First-principles data

formula; space group; case; functional; remark; result
bixbyite diindium trioxide; -; Ga_In–Mg_In pair, charge 0, spin 1/2, on the In site with 6 O at a mean 2.18 Å and the In site with 6 O at a mean 2.19 Å, about C1 symmetry, nucleus: In with 5 O at 2.11 to 2.20 Å, 2.57 Å from the atom with the most spin; PBEsol on HSE06 geometries; "a lower, rearranged state exists; the isotropic part lacks core polarization"; "isotropic ¹¹⁵In hyperfine coupling a -120 MHz; axial ¹¹⁵In hyperfine coupling b (A∥ = a + 2b) 1.46 MHz"
the aqueous cleavage of the Si-Si bond of Si(OH)3-SiH2PH2 (a cluster model of phosphorus-doped silicon) by water; -; 3 further explicit waters, in pure water, associative path; ωB97M-V/SMD//B3LYP-D4; this method missed its lab check; "electronic energy of the reactant complex relative to the separated reactants -38.7 kJ/mol; electronic energy of the first transition state relative to the separated reactants (Si-O forms) -0.2 kJ/mol; electronic energy of the first intermediate relative to the separated reactants (adduct) -1.7 kJ/mol; electronic energy of the second transition state relative to the separated reactants (Si-Si breaks and H transfer) 37.9 kJ/mol; electronic energy of the second intermediate relative to the separated reactants (with the bond broken and a new group on the center) 15.4 kJ/mol; electronic energy of the third transition state relative to the separated reactants (2 H transfers) 21.8 kJ/mol"
antipolar orthorhombic Pbca Hf0.5Zr0.5O2 with a titanium cation fraction of 12.5%; -; epitaxially strained to the (001) plane of the polar phase at -2% biaxial strain, in its own lowest-energy orientation, single Hf14Zr14Ti4O64 SQS; r2SCAN meta-GGA; not checked against measurements; energy relative to the polar Pca21 film -19.4 meV per formula unit
the gas-phase protolysis Rh(CH2CHCH2)3 + CH3CH2OH → Rh(CH2CHCH2)2(CH3CH2O) + CH3CHCH2; -; -; PBE0-D3(BJ)//ωB97X-D3(BJ); the same calculation in ωB97M-V missed its lab check on transition metals' reaction enthalpies; reaction enthalpy at 298 K 64.5 kJ/mol
amorphous Ga-Zn oxide (Ga:Zn = 1:1); -; "O atom (of a hydroxyl; neighbours Zn at 2.05 Å (which has 4 O), Zn at 2.05 Å (4 O), Ga at 2.19 Å (5 O); H at 0.977 Å; 0.98 Å from the defect) at interstitial H (charge +1; as a hydroxyl; nearest metals Zn at 2.4 Å, Zn at 2.4 Å, Zn at 2.5 Å, Ga at 2.6 Å and Ga at 2.7 Å), 1 eV broadening, energy scale calibrated to ZnO's measured peak"; LAK with a full core hole on r2SCAN geometries; "not checked against measurements; a learned potential made the glass; includes a lasting rearrangement of the glass"; peak cross-section of the O K-edge absorption (the only peak) 1.33 Mb
reaction Ni(tmeda)Cl2* + H* → Ni(tmeda)Cl* + HCl* on Ni/Si-terminated NiSi(111) precovered with 2.6 H per nm²; -; 1.54 nm² cell, tmeda: tetramethylethylenediamine; r2SCAN+rVV10//rev-vdW-DF2; "the same calculation in rev-vdW-DF2 missed its lab check on clean surfaces' barriers; an adsorbed state may be short-lived; the layer rearranges into a higher form than its reference, and a lower one may exist"; activation barrier from the separately adsorbed reactants 1.46 eV
clean (0001) surface of Co; -; "reaction TiCl3* → TiCl2* + Cl* (further dissociation; following TiCl4 → TiCl3* + Cl*; the grafted Ti is bonded to seven Co of the surface), slab model with a 0.84 nm² lateral cell"; rev-vdW-DF2//r2SCAN+rVV10; not checked against measurements; "reaction energy 0.27 eV; reaction energy (to the product, at the best site found) 0.19 eV"
aqueous [TeO2(C6H4O2)(OH)2]²⁻ ion; -; "octahedral, singlet, ligand bound by 2 phenolic O; ligand, in any protonation state: catecholate"; B3LYP-D4/C-PCM with no outer waters; -; "O-H bond length of the most positive H 0.972 Å; zero-point energy 309.7 kJ/mol; coordination number of Te 6"
aqueous cleavage of the Si-O bond of Si(OH)3-OAs(OH)2 (a cluster model of arsenic-doped oxide) by water (helped by NH3); -; plus 3 explicit H2O, etchant conc. 1 M, proceeding associatively; PBE0-D3(BJ)/SMD//B3LYP-D4; "this method missed its lab check; the change with temperature is unreliable"; log10 of the Eyring rate per bond in s⁻¹ (80 °C, 1 mol/L of etchant) 3.0
(10-10) face of AlN, otherwise bare; -; "reaction NH3(g) + Cl* → NH2* + HCl(g) (exchange with a surface group; the molecule's H atom bonds to the surface group's Cl atom, and the rest of the molecule stays on the surface) at a surface Al atom, adsorbate on an adjacent N: H, cell area: 1.23 nm²"; transition-state theory on rev-vdW-DF2//r2SCAN+rVV10; "not checked against measurements; a higher saddle may lie on the way; the barrier may be largely the molecule's release from another site; the products lie above the transition state"; "log10 of the rate of crossing the barrier in s⁻¹ (from the gas at 1 Torr, per free site, 1100 °C) -0.3; log10 of the rate of crossing the barrier in s⁻¹ (from the gas at 1 Torr, per free site, 1350 °C) 0.3; log10 of the rate of crossing the barrier in s⁻¹ (from the gas at 1 Torr, per free site, 1600 °C) 0.7; log10 of the rate constant of crossing the barrier in s⁻¹ (from the adsorbed state, 1100 °C) 3.5; log10 of the rate constant of crossing the barrier in s⁻¹ (from the adsorbed state, 1350 °C) 5.1; log10 of the rate constant of crossing the barrier in s⁻¹ (from the adsorbed state, 1600 °C) 6.2"
a-InGaZnO4 model prepared by cooling at 270 K/ps; -; "O atom (bonded to 2 In and 2 Zn; 3.48 Å from the defect) at interstitial H (charge +1; as a hydroxyl; nearest metals Zn at 2.6 Å, In at 2.6 Å, In at 2.7 Å, Zn at 2.9 Å and Ga at 3.2 Å)"; HSE06 on r2SCAN geometries; "such values missed their lab check; a learned potential made the glass; includes a lasting rearrangement of the glass"; quadrupole coupling C_Q of ¹⁷O 3.15 MHz
zircon-type ZrSiO4; -; H_i–H_i pair, charge -1, spin 1/2, about C1 symmetry, nucleus: Zr with 8 O at 2.15 to 2.30 Å and 2 H at 2.29 to 2.46 Å, 3.63 Å from the atom with the most spin; HSE06 hybrid DFT; "hardly checked against measurements for such a metal; this charge is never the stable one; the orbital term is left out, and may be large; the isotropic part lacks core polarization"; axial ⁹¹Zr hyperfine coupling b (A∥ = a + 2b) 3.97 MHz
titanium(III) nitride (TiN); Fm-3m, cubic; vacancy-mediated Sb diffusion, Ti-site species + V_Ti pair, chemical-potential range cut off by elemental precipitation or spontaneous vacancies, stability against other compounds not imposed; r2SCAN meta-GGA; "this method missed its lab check; diffusion in real samples may be far faster"; "activation energy of diffusion with equilibrium vacancies (Ti-rich) 5.60 eV; activation energy of diffusion with equilibrium vacancies (N-rich) 3.39 eV"
amorphous HfO2 bearing 6.7 OH groups per square nanometer; -; "surface Hf atom (bonded to 6 O, and to O of the adsorbate; 3.0 Å below the adsorbate-free surface's top heavy atom) beside intact adsorbed SO2, adsorbed at an areal density of 0.84/nm²"; r2SCAN+rVV10; one small patch, and a learned potential made the glass; "shortest bond length Hf-O 2.00 Å; longest bond length Hf-O 2.48 Å; bond length Hf-O (to the adsorbate) 2.20 Å"
intermediate of the gas-phase protolysis PtCl2(CO)2 + CH3C(O)OH → Pt(CH3C(O)O)Cl(CO)2 + HCl; -; singlet spin state, no reacting bonds other than H–O (old) and Pt–O (new); ωB97M-V//ωB97X-D3(BJ); not checked against measurements; enthalpy at 298 K relative to the separated reactants 21.6 kJ/mol
rutile tin(IV) oxide; P42/mnm, tetragonal; V_Sn, total magnetization (μB): 2 for q = -2, 1 for q = -3; HSE06 hybrid DFT; "one charge is never the lowest (negative U); the carrier changes its orbital on the way; such barriers missed their lab check, and real ones can be far lower"; "classical capture barrier from the configuration-coordinate curves (electron capture at charge -2) 0.08 eV; Marcus capture barrier (electron capture at charge -2) 0.05 eV; Marcus capture barrier (hole capture at charge -3) 0.23 eV"
ordered Hf0.5Zr0.5O2; Pc, monoclinic; Ta_Hf–V_O pair, polar orthorhombic phase, Hf and Zr in alternate (001) planes, charge -2, spin 1/2, on the O site with 1 Hf and 2 Zr at a mean 2.11 Å, about C1 symmetry, nucleus: O with 2 Zr at 2.08 to 2.20 Å, 1 Hf at 2.15 Å and 1 Ta at 2.38 Å, 2.38 Å from the atom with the most spin; DD-PBE0 on HSE06 geometries; -; "isotropic ¹⁷O hyperfine coupling a -6.75 MHz; axial ¹⁷O hyperfine coupling b (A∥ = a + 2b) -2.98 MHz; quadrupole coupling eQVzz/h of ¹⁷O -1.41 MHz; net spin on the atom (in its Voronoi cell) 0.038 electrons"
rutile titanium(IV) oxide; P42/mnm, tetragonal; Tc_Ti, charge -1, spin 1, about D2h symmetry, nucleus: Ti with 6 O at 1.92 to 1.98 Å, 3.6 Å from the atom with the most spin, mean of 4 alike; PBEsol on HSE06 geometries; not checked against measurements; quadrupole coupling eQVzz/h of ⁴⁷Ti 10.9 MHz
zinc-blende gallium monophosphide; -; Mg_Ga–Mg_Ga pair, charge -1, spin 1/2, about C2v symmetry, nucleus: Mg with 4 P at 2.45 to 2.49 Å, part of the defect, 2.49 Å from the atom with the most spin, mean of 2 alike; DD-PBE0 on HSE06 geometries; probably depends on the cell's size; "quadrupole coupling eQVzz/h of ²⁵Mg 5.31 MHz; net spin on the atom (in its Voronoi cell) 0.026 electrons"
reaction Rh(MeCp)(chd)* → Rh(cyclo[CH2CHCHCHCHCH])(MeCp)* + H* on Rh(100); -; chd: 1,3-cyclohexadiene; rev-vdW-DF2; a lower path, on which other bonds change too, may exist; "C-H distance in the transition state (breaking bond) 1.42 Å; magnitude of the transition state's imaginary frequency (rigid slab) 757 cm-1; net Bader charge on the adsorbate in the transition state 0.07 e; zero-point correction to the forward barrier -0.15 eV"
Ru(dmpd)2 adsorbed on Ru(0001); -; dmpd: 2,4-dimethylpentadienyl; detailed balance with unit sticking on rev-vdW-DF2; this method missed its lab check on binding energies; "log10 of the desorption rate constant in s⁻¹ (200 °C) 1.4; log10 of the desorption rate constant in s⁻¹ (300 °C) 4.2; log10 of the desorption rate constant in s⁻¹ (400 °C) 6.2"
polar orthorhombic HfO2 (space group 29) with a cation-site Sn fraction of 6.25%; -; (001) epitaxial film, biaxial strain of +2%, alloy modelled by one Hf30Sn2O64 SQS, spatially uniform switching via a tetragonal structure; DFT (PBEsol); "not checked against measurements; the tetragonal structure is no minimum here, so the path may pass by others"; "energy of the reversed state relative to the start, with the dopants left in place 1.2 meV per formula unit; spontaneous polarization (half the charge switched along c) 44.1 μC/cm²"
amorphous indium-gallium oxide (2:1 In:Ga); -; "In atom (bonded to 5 O; 3.78 Å from the defect) at an O vacancy holding two H (charge 0; as two H on metals; the missing O was bonded to 1 In and 2 Ga; nearest metals Ga at 1.9 Å, Ga at 2.0 Å, In at 2.5 Å, In at 3.1 Å and In at 3.3 Å)"; HSE06 on r2SCAN geometries; "such values missed their lab check, which had only other elements; a learned potential made the glass"; quadrupole coupling C_Q of ¹¹⁵In 315 MHz
H/Si(100)-(2×1) at 1 ML coverage (one H on each dimerized Si); -; "band of the C-C stretch of CH3 bonded to C (mixed with the rock of CH3 bonded to C; the highest in wavenumber of 3 such; one mode per cell) at the reacting site after the step Si-H* + Hf(NEtMe)4 → Si-Hf(NEtMe)3* + HNEtMe, computational cell 1.2 nm² in area"; rev-vdW-DF2; "not checked against measurements; the product may have lower forms"; infrared intensity (per cell, field normal to the surface) 3.1 km/mol